First-principles data

Formula & Symmetry & System & Theory & Remark & Result \\
\hline
hexagonal tungsten phosphide(11-20) surface & P-6m2 & 11.2 Å thick film & MACE-MPA-0 (machine-learned potential) & - & E$_{surf}$ 2.19 J/m² \\
orthorhombic Ir$_3$Pt(010) surface & Pmmn & 5.8 Å thick film & PBE & - & calculated electronic band gap 0.00 eV \\
monoclinic ordered W$_{0.5}$Mo$_{0.5}$Te$_2$ & Cm & - & PBE+D3(BJ) & - & mean atomic volume 24.2 Å³ per atom \\
trigonal ordered GaP$_{0.5}$Sb$_{0.5}$(11-20) surface & P3m1 & 4.1 Å thick film & PBEsol & - & EA 3.88 eV \\
ferruccite (sodium fluoroborate) & Cmcm & (001) slab, 6.9 Å thick film & PBE+D3(BJ) & - & E$_{vac}$ − E$_{VBM}$ 9.20 eV \\
CaAg & Cmcm & (010) surface, 17.1 Å film & PBE & - & work function 2.70 eV \\
tetragonal TiAu$_4$ & I4/m & - & optB88-vdW & doubtful & density of states within about 0.4 eV of the Fermi energy 0.483 states/eV per atom \\
rhombohedral CdMg$_4$SeTe$_4$ & R-3m & antimony atom occupying a magnesium lattice site (next to 6 Te), x_Sb = 25% & PBEsol & - & density of states within about 0.4 eV of the Fermi energy 0.196 states/eV per atom \\